First-principles data

| Formula | Case | Method | Remark | Solute segregation energy at the fracture surface, lowest-energy site of both surfaces, relative to a substitutional site in bulk Au (negative means attraction to the surface) [eV] |
|---|---|---|---|---|
| F at the fcc Au Σ5 (210)[001] symmetric tilt GB | Γ = 1/0.76 atoms/nm² | r²SCAN | not checked against measurements | -1.15 |